compound & system & theory & remark & formation energy with Fermi level in mid gap [eV] & most stable charge with Fermi level in mid gap [e] \\
\hline
2H-molybdenum ditelluride & interstitial Fe (Fe_i), Δμi = 0 for all elements, relative to the elemental phases & rev-vdW-DF2 with HSE06 band edges & a lower state may be missing; not checked against measurements & 1.14 & 1 \\